Relaxed structures from a DFT study of Ta on W's site in free-standing monolayer WSe2 (2H) under 4% biaxial tension

They can include metastable forms and reference structures, such as a clean host or a free molecule. Learned potentials proposed many of the starting structures, and made any amorphous part.

A slab (Se72TaW35, charge +2, net moment 1 μB), relaxed in HSE06:
108
Lattice="20.5122 0 0 -10.2561 17.7641 0 0 0 19" pbc="T T F"
Se -0.007 2.037 7.875
Se 3.429 1.979 7.882
Se 6.844 1.973 7.885
Se 10.254 1.976 7.881
Se 13.672 1.977 7.884
Se 17.092 1.971 7.895
Se 5.131 4.94 7.885
Se 8.551 4.936 7.881
Se 11.965 4.933 7.883
Se 15.378 4.94 7.882
Se -1.714 4.974 7.876
Se 1.72 4.952 7.887
Se -3.42 7.902 7.883
Se 0.001 7.908 7.882
Se 3.424 7.905 7.879
Se 6.839 7.891 7.881
Se 10.255 7.895 7.883
Se 13.676 7.895 7.879
Se 5.121 10.849 7.881
Se 11.967 10.847 7.882
Se -5.122 10.851 7.883
Se -1.703 10.859 7.879
Se 1.708 10.855 7.881
Se 8.549 10.851 7.884
Se -6.805 13.792 7.876
Se -3.407 13.81 7.882
Se -0.001 13.815 7.881
Se 3.411 13.812 7.884
Se 6.808 13.789 7.873
Se 10.254 13.816 7.895
Se -8.495 16.738 7.876
Se -5.107 16.777 7.887
Se -1.698 16.776 7.879
Se 1.7 16.774 7.881
Se 5.09 16.765 7.873
Se 8.503 16.751 7.892
Ta 0.031 0.017 9.5
W 3.439 0.005 9.5
W 10.257 0.002 9.5
W 13.66 0 9.5
W -1.718 3.024 9.5
W 1.724 2.975 9.5
W 5.133 2.963 9.5
W 8.548 2.965 9.5
W 11.961 2.957 9.5
W 15.388 2.964 9.5
W 0.002 5.937 9.5
W 3.426 5.941 9.5
W 6.843 5.919 9.5
W 10.258 5.922 9.5
W 13.672 5.927 9.5
W 17.085 5.929 9.5
W -5.128 8.882 9.5
W -1.709 8.892 9.5
W 1.713 8.885 9.5
W 5.131 8.881 9.5
W 8.542 8.879 9.5
W 11.97 8.876 9.5
W -3.409 11.837 9.5
W 0.003 11.844 9.5
W 3.412 11.838 9.5
W 6.831 11.829 9.5
W 10.261 11.843 9.5
W 13.677 11.831 9.5
W -8.495 14.763 9.5
W -5.113 14.797 9.5
W -1.705 14.805 9.5
W 1.703 14.8 9.5
W 5.123 14.799 9.5
W 8.494 14.762 9.5
W 6.776 17.739 9.5
W -3.398 17.759 9.5
Se -0.007 2.038 11.124
Se 3.429 1.979 11.117
Se 6.844 1.973 11.115
Se 10.254 1.976 11.118
Se 13.672 1.977 11.116
Se 17.092 1.972 11.105
Se 5.131 4.94 11.115
Se 8.551 4.936 11.118
Se 11.965 4.933 11.116
Se 15.378 4.94 11.118
Se -1.714 4.974 11.123
Se 1.72 4.952 11.113
Se -3.42 7.902 11.117
Se 0.001 7.908 11.117
Se 3.423 7.905 11.121
Se 6.839 7.891 11.118
Se 10.255 7.895 11.116
Se 13.677 7.895 11.12
Se 5.121 10.849 11.118
Se 11.968 10.847 11.118
Se -5.122 10.851 11.117
Se -1.703 10.859 11.12
Se 1.708 10.855 11.119
Se 8.549 10.851 11.116
Se -6.805 13.792 11.124
Se -3.407 13.81 11.117
Se -0.001 13.815 11.119
Se 3.411 13.811 11.116
Se 6.808 13.788 11.127
Se 10.254 13.816 11.105
Se -8.494 16.738 11.124
Se -5.107 16.777 11.113
Se -1.698 16.775 11.121
Se 1.7 16.774 11.118
Se 5.09 16.766 11.127
Se 8.503 16.751 11.108

A slab (Se72TaW35, charge -1), relaxed in r2SCAN+rVV10:
108
Lattice="20.5869 0 0 -10.2934 17.8287 0 0 0 19" pbc="T T F"
Se 0 2.018 7.865
Se 3.432 1.981 7.881
Se 6.864 1.979 7.88
Se 10.294 1.979 7.879
Se 13.725 1.979 7.881
Se 17.155 1.981 7.882
Se -1.719 4.963 7.878
Se 1.718 4.963 7.878
Se 5.145 4.953 7.88
Se 8.578 4.952 7.879
Se 12.009 4.952 7.879
Se 15.441 4.954 7.88
Se -3.43 7.929 7.877
Se 0 7.927 7.878
Se 3.43 7.928 7.877
Se 6.861 7.924 7.88
Se 10.293 7.924 7.879
Se 13.725 7.925 7.879
Se -5.142 10.893 7.877
Se -1.713 10.896 7.877
Se 1.715 10.896 7.877
Se 5.142 10.893 7.877
Se 8.576 10.896 7.881
Se 12.01 10.895 7.881
Se -6.854 13.858 7.878
Se -3.427 13.864 7.878
Se 0.001 13.864 7.877
Se 3.428 13.864 7.879
Se 6.855 13.858 7.88
Se 10.294 13.866 7.881
Se -8.544 16.819 7.865
Se -5.135 16.835 7.877
Se -1.711 16.834 7.877
Se 1.713 16.835 7.878
Se 5.136 16.835 7.879
Se 8.546 16.819 7.867
Ta 0.001 0 9.501
W 17.135 -0.001 9.501
W -1.724 2.99 9.5
W 1.726 2.989 9.499
W 5.148 2.971 9.499
W 8.579 2.971 9.498
W 12.009 2.971 9.499
W 15.44 2.972 9.499
W 6.862 5.943 9.498
W 10.293 5.943 9.498
W 13.725 5.944 9.499
W -3.432 5.953 9.499
W 0 5.95 9.499
W 3.431 5.952 9.499
W -5.144 8.916 9.498
W -1.715 8.918 9.498
W 1.715 8.917 9.498
W 5.143 8.916 9.499
W 8.577 8.914 9.499
W 12.009 8.914 9.499
W -6.853 11.88 9.499
W -3.427 11.883 9.498
W 0 11.885 9.498
W 3.428 11.883 9.499
W 6.853 11.88 9.5
W 10.293 11.886 9.5
W -8.567 14.839 9.5
W 8.568 14.838 9.501
W -5.139 14.853 9.499
W -1.711 14.854 9.498
W 1.713 14.854 9.499
W 5.14 14.854 9.5
W -6.84 17.827 9.499
W -3.421 17.823 9.498
W 0.001 17.825 9.498
W 3.423 17.823 9.5
Se 0 2.019 11.135
Se 3.433 1.981 11.117
Se 6.864 1.979 11.117
Se 10.294 1.979 11.118
Se 13.724 1.979 11.118
Se 17.155 1.982 11.118
Se -1.719 4.964 11.12
Se 1.719 4.963 11.12
Se 5.146 4.953 11.117
Se 8.577 4.952 11.118
Se 12.009 4.952 11.118
Se 15.441 4.954 11.118
Se -3.43 7.929 11.12
Se 0 7.928 11.119
Se 3.43 7.928 11.12
Se 6.861 7.924 11.118
Se 10.293 7.924 11.118
Se 13.726 7.925 11.118
Se -5.141 10.893 11.12
Se -1.714 10.896 11.119
Se 1.714 10.895 11.119
Se 5.141 10.893 11.121
Se 8.575 10.895 11.118
Se 12.011 10.895 11.117
Se -6.853 13.858 11.12
Se -3.426 13.864 11.118
Se 0.001 13.864 11.119
Se 3.427 13.864 11.119
Se 6.854 13.858 11.121
Se 10.294 13.865 11.119
Se -8.543 16.819 11.135
Se -5.134 16.835 11.12
Se -1.711 16.834 11.12
Se 1.712 16.834 11.12
Se 5.135 16.835 11.122
Se 8.546 16.819 11.135

A slab (Se72TaW35, charge -1), relaxed in HSE06:
108
Lattice="20.5122 0 0 -10.2561 17.7641 0 0 0 19" pbc="T T F"
Se 0 2.015 7.868
Se 3.421 1.974 7.887
Se 6.839 1.972 7.884
Se 10.256 1.973 7.882
Se 13.673 1.973 7.883
Se 17.092 1.975 7.885
Se -1.713 4.947 7.882
Se 1.713 4.946 7.882
Se 5.127 4.936 7.885
Se 8.547 4.935 7.883
Se 11.965 4.935 7.883
Se 15.384 4.937 7.884
Se -3.418 7.901 7.882
Se 0 7.899 7.883
Se 3.418 7.899 7.882
Se 6.836 7.895 7.884
Se 10.256 7.896 7.884
Se 13.675 7.896 7.884
Se -5.123 10.854 7.882
Se -1.708 10.856 7.882
Se 1.708 10.856 7.881
Se 5.123 10.853 7.881
Se 8.545 10.855 7.885
Se 11.967 10.855 7.885
Se -6.829 13.807 7.883
Se -3.415 13.814 7.883
Se 0 13.814 7.881
Se 3.415 13.814 7.882
Se 6.829 13.807 7.882
Se 10.257 13.814 7.886
Se -8.51 16.756 7.869
Se -5.115 16.774 7.883
Se -1.705 16.774 7.881
Se 1.706 16.774 7.88
Se 5.117 16.774 7.88
Se 8.512 16.756 7.868
Ta 0.001 0 9.5
W 3.443 0 9.5
W 17.07 0 9.498
W -1.721 2.981 9.499
W 1.721 2.981 9.5
W 5.13 2.962 9.5
W 8.548 2.961 9.498
W 11.964 2.961 9.498
W 15.382 2.962 9.498
W -3.42 5.932 9.499
W 0 5.929 9.499
W 3.419 5.931 9.499
W 6.838 5.922 9.499
W 10.256 5.921 9.499
W 13.674 5.923 9.499
W -5.126 8.884 9.499
W -1.709 8.886 9.499
W 1.709 8.886 9.499
W 5.125 8.883 9.499
W 8.546 8.881 9.5
W 11.966 8.881 9.5
W -6.829 11.836 9.5
W -3.415 11.84 9.499
W 0 11.842 9.498
W 3.415 11.841 9.498
W 6.828 11.836 9.499
W 10.256 11.841 9.5
W -8.534 14.783 9.501
W -5.12 14.799 9.5
W -1.705 14.801 9.498
W 1.706 14.801 9.497
W 5.121 14.8 9.498
W 8.536 14.782 9.499
W -3.408 17.759 9.499
W 0.001 17.761 9.497
W 3.41 17.759 9.497
Se -0.001 2.016 11.131
Se 3.421 1.975 11.114
Se 6.84 1.972 11.114
Se 10.257 1.972 11.113
Se 13.673 1.972 11.112
Se 17.091 1.975 11.112
Se -1.714 4.947 11.116
Se 1.713 4.947 11.117
Se 5.128 4.936 11.114
Se 8.547 4.934 11.114
Se 11.966 4.934 11.114
Se 15.384 4.936 11.113
Se -3.418 7.901 11.117
Se 0 7.9 11.115
Se 3.418 7.9 11.116
Se 6.836 7.895 11.115
Se 10.256 7.895 11.115
Se 13.676 7.896 11.115
Se -5.123 10.854 11.117
Se -1.707 10.857 11.116
Se 1.708 10.857 11.115
Se 5.123 10.854 11.116
Se 8.544 10.855 11.114
Se 11.967 10.855 11.115
Se -6.828 13.807 11.118
Se -3.414 13.814 11.115
Se 0.001 13.814 11.115
Se 3.415 13.814 11.114
Se 6.828 13.807 11.116
Se 10.256 13.814 11.114
Se -8.509 16.756 11.132
Se -5.114 16.774 11.117
Se -1.703 16.774 11.115
Se 1.706 16.774 11.115
Se 5.116 16.774 11.115
Se 8.51 16.756 11.131

A slab (Se72TaW35, charge -2, net moment 1 μB), relaxed in r2SCAN+rVV10:
108
Lattice="20.5869 0 0 -10.2934 17.8287 0 0 0 19" pbc="T T F"
Se 0 2.017 7.867
Se 3.432 1.979 7.883
Se 6.863 1.978 7.884
Se 10.294 1.979 7.883
Se 13.725 1.979 7.884
Se 17.155 1.981 7.882
Se -1.719 4.962 7.881
Se 1.718 4.96 7.881
Se 5.145 4.951 7.884
Se 8.578 4.952 7.883
Se 12.009 4.952 7.882
Se 15.441 4.953 7.884
Se -3.431 7.928 7.88
Se 0 7.925 7.882
Se 3.431 7.926 7.881
Se 6.861 7.923 7.884
Se 10.293 7.923 7.882
Se 13.725 7.924 7.883
Se -5.143 10.893 7.88
Se -1.714 10.895 7.881
Se 1.715 10.894 7.881
Se 5.143 10.892 7.881
Se 8.576 10.896 7.884
Se 12.01 10.896 7.884
Se -6.854 13.858 7.881
Se -3.428 13.864 7.883
Se 0.001 13.864 7.881
Se 3.429 13.864 7.883
Se 6.855 13.859 7.881
Se 10.294 13.866 7.883
Se -8.544 16.818 7.867
Se -5.135 16.834 7.881
Se -1.711 16.835 7.881
Se 1.713 16.835 7.88
Se 5.137 16.835 7.881
Se 8.546 16.819 7.868
Ta 0.001 -0.001 9.5
W 3.453 -0.001 9.5
W 17.136 0.001 9.5
W -1.726 2.987 9.499
W 1.727 2.986 9.5
W 5.145 2.969 9.5
W 8.579 2.971 9.5
W 12.009 2.971 9.499
W 15.443 2.97 9.499
W 0 5.947 9.5
W 3.43 5.95 9.5
W 6.862 5.941 9.5
W 10.293 5.943 9.499
W 13.724 5.943 9.499
W -3.43 5.951 9.499
W -5.144 8.915 9.499
W -1.716 8.916 9.499
W 1.716 8.916 9.499
W 5.144 8.915 9.5
W 8.578 8.914 9.5
W 12.008 8.914 9.499
W -6.854 11.881 9.499
W -3.429 11.883 9.499
W 0.001 11.885 9.499
W 3.429 11.883 9.499
W 6.853 11.882 9.5
W 10.293 11.887 9.5
W -8.568 14.838 9.5
W 8.569 14.838 9.5
W -5.141 14.853 9.5
W -1.711 14.855 9.499
W 1.713 14.855 9.499
W 5.143 14.854 9.499
W -3.422 17.822 9.5
W 0.001 17.826 9.499
W 3.425 17.823 9.499
Se 0 2.017 11.132
Se 3.432 1.979 11.117
Se 6.863 1.978 11.115
Se 10.294 1.979 11.116
Se 13.725 1.979 11.114
Se 17.155 1.981 11.117
Se -1.719 4.962 11.118
Se 1.718 4.961 11.118
Se 5.145 4.951 11.115
Se 8.578 4.952 11.116
Se 12.009 4.952 11.116
Se 15.441 4.953 11.115
Se -3.431 7.928 11.118
Se 0 7.925 11.116
Se 3.431 7.927 11.118
Se 6.861 7.923 11.115
Se 10.293 7.923 11.117
Se 13.725 7.924 11.115
Se -5.142 10.892 11.118
Se -1.714 10.895 11.117
Se 1.714 10.895 11.117
Se 5.143 10.892 11.118
Se 8.576 10.896 11.115
Se 12.01 10.896 11.115
Se -6.854 13.858 11.119
Se -3.427 13.864 11.116
Se 0.001 13.864 11.117
Se 3.429 13.864 11.116
Se 6.855 13.859 11.118
Se 10.294 13.865 11.118
Se -8.544 16.818 11.133
Se -5.135 16.834 11.119
Se -1.71 16.834 11.118
Se 1.713 16.835 11.118
Se 5.137 16.835 11.119
Se 8.546 16.819 11.132

A slab (Se72TaW35, charge +1), relaxed in rev-vdW-DF2:
108
Lattice="20.6193 0 0 -10.3097 17.8569 0 0 0 19" pbc="T T F"
Se 0 2.029 7.866
Se 3.44 1.986 7.873
Se 6.878 1.985 7.866
Se 10.31 1.984 7.862
Se 13.743 1.985 7.866
Se 17.182 1.985 7.874
Se -1.724 4.984 7.869
Se 1.724 4.982 7.87
Se 5.156 4.963 7.867
Se 8.592 4.962 7.863
Se 12.027 4.961 7.863
Se 15.462 4.963 7.866
Se -3.437 7.945 7.862
Se 0 7.947 7.863
Se 3.437 7.944 7.863
Se 6.872 7.936 7.864
Se 10.309 7.936 7.863
Se 13.746 7.937 7.863
Se -5.147 10.907 7.86
Se -1.715 10.914 7.861
Se 1.716 10.913 7.862
Se 5.147 10.906 7.862
Se 8.589 10.909 7.867
Se 12.029 10.909 7.866
Se -6.856 13.873 7.867
Se -3.426 13.882 7.861
Se 0.001 13.885 7.86
Se 3.427 13.882 7.863
Se 6.856 13.872 7.869
Se 10.309 13.885 7.872
Se -8.551 16.842 7.865
Se 8.551 16.842 7.865
Se -5.131 16.858 7.867
Se -1.709 16.861 7.86
Se 1.711 16.861 7.861
Se 5.131 16.858 7.868
W 13.73 -0.001 9.498
W -1.726 3.006 9.501
W 1.726 3.002 9.502
W 5.156 2.976 9.499
W 8.595 2.978 9.497
W 12.025 2.977 9.497
W 15.465 2.976 9.499
W -3.444 5.967 9.499
W 0 5.969 9.5
W 3.442 5.967 9.5
W 6.874 5.953 9.498
W 10.31 5.953 9.497
W 13.745 5.955 9.497
W -5.153 8.93 9.497
W -1.718 8.935 9.497
W 1.717 8.934 9.498
W 5.152 8.929 9.498
W 8.591 8.926 9.498
W 12.028 8.925 9.497
W -6.862 11.892 9.497
W -3.431 11.9 9.496
W 0.001 11.904 9.496
W 3.431 11.901 9.498
W 6.861 11.891 9.499
W 10.31 11.904 9.499
W -8.571 14.859 9.5
W -5.139 14.872 9.497
W -1.711 14.877 9.496
W 1.713 14.877 9.497
W 5.14 14.872 9.499
W 8.571 14.861 9.501
W -6.844 17.85 9.5
W 6.843 17.848 9.502
Ta -10.309 17.855 9.505
W -3.419 17.853 9.497
W 0 17.855 9.496
Se -0.001 2.031 11.139
Se 3.442 1.986 11.128
Se 6.88 1.984 11.129
Se 10.31 1.984 11.131
Se 13.741 1.985 11.13
Se 17.179 1.985 11.127
Se -1.726 4.986 11.131
Se 1.724 4.984 11.131
Se 5.158 4.964 11.131
Se 8.593 4.961 11.132
Se 12.027 4.961 11.131
Se 15.461 4.964 11.131
Se -3.438 7.947 11.133
Se -0.001 7.949 11.134
Se 3.437 7.946 11.135
Se 6.873 7.936 11.132
Se 10.309 7.935 11.132
Se 13.746 7.937 11.131
Se -5.146 10.907 11.133
Se -1.715 10.915 11.132
Se 1.715 10.914 11.133
Se 5.146 10.906 11.135
Se 8.589 10.908 11.13
Se 12.031 10.908 11.129
Se -6.854 13.871 11.129
Se -3.424 13.882 11.131
Se 0 13.885 11.132
Se 3.425 13.882 11.133
Se 6.855 13.871 11.13
Se 10.31 13.884 11.128
Se -8.547 16.839 11.138
Se 8.549 16.841 11.14
Se -5.129 16.857 11.13
Se -1.708 16.86 11.133
Se 1.709 16.861 11.132
Se 5.128 16.858 11.131

A slab (Se72TaW35, net moment 1 μB), relaxed in rev-vdW-DF2:
108
Lattice="20.6193 0 0 -10.3097 17.8569 0 0 0 19" pbc="T T F"
Se 0 2.03 7.861
Se 3.44 1.986 7.871
Se 6.877 1.984 7.866
Se 10.309 1.984 7.863
Se 13.743 1.985 7.864
Se 17.181 1.986 7.87
Se -1.724 4.983 7.866
Se 1.723 4.981 7.867
Se 5.155 4.963 7.866
Se 8.591 4.961 7.864
Se 12.027 4.961 7.863
Se 15.463 4.964 7.864
Se -3.438 7.945 7.862
Se 0 7.946 7.863
Se 3.437 7.943 7.863
Se 6.872 7.936 7.865
Se 10.309 7.936 7.863
Se 13.746 7.937 7.863
Se -5.148 10.908 7.861
Se -1.716 10.913 7.861
Se 1.716 10.913 7.862
Se 5.148 10.907 7.861
Se 8.589 10.91 7.866
Se 12.03 10.91 7.866
Se -6.857 13.873 7.866
Se -3.428 13.883 7.862
Se 0 13.885 7.86
Se 3.428 13.883 7.862
Se 6.858 13.873 7.865
Se 10.31 13.885 7.869
Se -8.55 16.841 7.861
Se 8.55 16.841 7.859
Se -5.133 16.859 7.865
Se -1.711 16.861 7.861
Se 1.711 16.861 7.861
Se 5.132 16.858 7.864
W -1.727 3.006 9.5
W 1.727 3.002 9.501
W 5.156 2.976 9.5
W 8.594 2.977 9.499
W 12.026 2.977 9.497
W 15.464 2.977 9.498
W -3.442 5.966 9.499
W -0.001 5.968 9.5
W 3.44 5.966 9.5
W 6.874 5.953 9.499
W 10.309 5.953 9.498
W 13.745 5.954 9.498
W -5.154 8.93 9.498
W -1.718 8.934 9.498
W 1.718 8.934 9.499
W 5.152 8.929 9.499
W 8.591 8.926 9.499
W 12.027 8.926 9.498
W -6.863 11.894 9.498
W -3.432 11.901 9.498
W 0 11.904 9.497
W 3.432 11.901 9.498
W 6.862 11.893 9.498
W 10.309 11.904 9.499
W -8.573 14.859 9.5
W -5.141 14.873 9.499
W -1.712 14.877 9.497
W 1.713 14.877 9.497
W 5.141 14.873 9.498
W 8.573 14.86 9.499
W 6.843 17.849 9.499
W -6.844 17.851 9.5
W -3.421 17.853 9.499
W 0 17.855 9.497
W 3.422 17.854 9.497
Ta 10.309 17.854 9.501
Se -0.002 2.031 11.14
Se 3.441 1.986 11.13
Se 6.878 1.983 11.132
Se 10.31 1.984 11.133
Se 13.742 1.984 11.131
Se 17.179 1.985 11.127
Se -1.725 4.984 11.133
Se 1.723 4.982 11.134
Se 5.156 4.963 11.133
Se 8.592 4.961 11.134
Se 12.027 4.961 11.133
Se 15.462 4.964 11.132
Se -3.438 7.945 11.135
Se -0.001 7.947 11.135
Se 3.436 7.945 11.136
Se 6.873 7.936 11.133
Se 10.309 7.936 11.134
Se 13.746 7.937 11.133
Se -5.148 10.908 11.135
Se -1.716 10.914 11.134
Se 1.716 10.914 11.134
Se 5.147 10.908 11.135
Se 8.588 10.91 11.132
Se 12.03 10.91 11.131
Se -6.856 13.873 11.132
Se -3.426 13.883 11.133
Se 0.001 13.885 11.134
Se 3.427 13.883 11.133
Se 6.856 13.873 11.131
Se 10.31 13.885 11.13
Se -8.549 16.84 11.14
Se 8.549 16.84 11.141
Se -5.132 16.858 11.133
Se -1.71 16.86 11.135
Se 1.711 16.861 11.133
Se 5.131 16.858 11.132

A slab (Se72TaW35, charge -1), relaxed in rev-vdW-DF2:
108
Lattice="20.6193 0 0 -10.3097 17.8569 0 0 0 19" pbc="T T F"
Se 0 2.023 7.85
Se 3.434 1.982 7.868
Se 6.873 1.982 7.865
Se 10.31 1.982 7.865
Se 13.748 1.982 7.866
Se 17.185 1.983 7.868
Se -1.721 4.972 7.863
Se 1.72 4.971 7.862
Se 5.152 4.96 7.865
Se 8.59 4.96 7.865
Se 12.029 4.96 7.865
Se 15.467 4.961 7.866
Se -3.436 7.941 7.862
Se 0 7.941 7.863
Se 3.435 7.94 7.862
Se 6.871 7.937 7.865
Se 10.309 7.938 7.865
Se 13.747 7.938 7.865
Se -5.15 10.911 7.862
Se -1.716 10.913 7.861
Se 1.717 10.913 7.862
Se 5.15 10.911 7.862
Se 8.589 10.915 7.866
Se 12.029 10.915 7.866
Se -6.864 13.881 7.863
Se -3.432 13.886 7.863
Se 0.001 13.886 7.862
Se 3.433 13.886 7.864
Se 6.864 13.881 7.864
Se 10.31 13.892 7.868
Se -8.557 16.845 7.851
Se 8.558 16.846 7.852
Se -5.143 16.861 7.862
Se -1.714 16.861 7.862
Se 1.716 16.861 7.863
Se 5.144 16.861 7.863
Ta 0.001 0 9.501
W -1.724 2.996 9.5
W 1.724 2.995 9.499
W 5.154 2.975 9.499
W 8.592 2.975 9.498
W 12.028 2.975 9.499
W 15.466 2.976 9.499
W -3.436 5.963 9.499
W 0 5.962 9.499
W 3.435 5.961 9.499
W 6.871 5.953 9.498
W 10.309 5.953 9.499
W 13.747 5.953 9.499
W -5.152 8.931 9.498
W -1.718 8.933 9.498
W 1.717 8.933 9.498
W 5.151 8.93 9.499
W 8.59 8.929 9.499
W 12.028 8.929 9.499
W -6.864 11.9 9.499
W -3.432 11.902 9.498
W 0 11.904 9.498
W 3.432 11.903 9.499
W 6.863 11.9 9.5
W 10.309 11.907 9.5
W -8.577 14.865 9.5
W -5.146 14.876 9.499
W -1.714 14.878 9.498
W 1.715 14.878 9.499
W 5.146 14.877 9.5
W 8.579 14.865 9.501
W -6.852 17.852 9.499
W -3.427 17.851 9.498
W 0.001 17.854 9.499
W 3.429 17.851 9.5
W 6.853 17.852 9.501
Se 0 2.023 11.15
Se 3.435 1.983 11.131
Se 6.873 1.982 11.132
Se 10.31 1.982 11.132
Se 13.747 1.982 11.132
Se 17.185 1.984 11.132
Se -1.721 4.973 11.136
Se 1.721 4.972 11.136
Se 5.152 4.96 11.132
Se 8.59 4.96 11.132
Se 12.029 4.96 11.132
Se 15.466 4.961 11.132
Se -3.436 7.942 11.135
Se 0 7.942 11.134
Se 3.435 7.941 11.135
Se 6.871 7.937 11.132
Se 10.309 7.937 11.132
Se 13.748 7.938 11.132
Se -5.15 10.911 11.135
Se -1.716 10.914 11.134
Se 1.716 10.913 11.135
Se 5.149 10.91 11.136
Se 8.589 10.914 11.132
Se 12.029 10.914 11.132
Se -6.863 13.88 11.135
Se -3.431 13.885 11.134
Se 0 13.886 11.135
Se 3.432 13.886 11.135
Se 6.864 13.88 11.136
Se 10.31 13.891 11.133
Se -8.556 16.845 11.149
Se 8.559 16.845 11.15
Se -5.142 16.861 11.136
Se -1.714 16.861 11.135
Se 1.715 16.861 11.135
Se 5.143 16.861 11.137
